Formula; System; Functional; Remark; Result
Al(CH3)3 on the (10-15) surface of ruthenium; -; rev-vdW-DF2; some starts fell apart, so it may be short-lived; "shortest bond from adsorbate Al to surface Ru 2.51 Å; shortest bond from adsorbate C to surface Ru 2.18 Å; longest Al-C bond length within the adsorbate 2.33 Å"
AlMe3 adsorbed on bare RuAl(110); adsorbed without dissociation, 1.00/nm²; rev-vdW-DF2; -; shortest bond from adsorbate Al to surface Ru 2.52 Å